Calculated properties

| formula | symmetry | system | method | remark | result |
|---|---|---|---|---|---|
| C20H14N4 | P-1 | at 1.5 GPa | rVV10 | - | calculated direct band gap 1.870 eV |
| Ga2Al5P4As3 | R3m | - | optPBE-vdW | - | calculated direct band gap 1.622 eV |
| oxygen (O) | Cmcm | - | HSE06+D3(BJ) | - | calculated direct band gap 1.942 eV |
| BaNiCl6 | R-3m | - | HLE16 | doubtful: the gap is so narrow that the bands may be crossed or inverted | calculated direct band gap 0.093 eV |
| YCuSnS3 | P2_1/m | - | DD-RSH-CAM+SOC | - | calculated direct band gap 2.388 eV |
| zirconium disulfide (ZrS2) | P6_3mc | ε_biax = -0.5% in the (0001) plane | HSE06+D3 | - | calculated direct band gap 2.563 eV; hole eff. mass (directional harmonic avg.) 0.397 m_0; total energy per atom referenced to zero strain 0.656 meV atom⁻¹; average in-plane stress (tensile positive) -0.807 GPa |
| C6H10S2 | P2_1/c | ε_biax = +1.5% in the (001) plane | HISS | - | calculated direct band gap 5.378 eV; hole eff. mass (directional harmonic avg.) 1.572 m_0 |
| In7NP6 | R3m | - | hybrid DFT (HSE06) | - | calculated direct band gap 0.151 eV |